DFT results

DD-PBE0 on HSE06 geometries predicts that an oxygen substitutional on nitrogen paired with an yttrium substitutional on aluminum (O_N–Y_Al) in aluminum nitride (charge 0, spin 1/2, about C1 symmetry, nucleus: Al with 4 N at 1.87 to 1.90 Å, 3.09 Å from the atom with the most spin) (remark: this charge is never the stable one; the isotropic part lacks core polarization) has an isotropic hyperfine parameter a for ²⁷Al of 30.7 MHz and a ²⁷Al anisotropic hyperfine constant b (A∥ = a + 2b) of 1.39 MHz.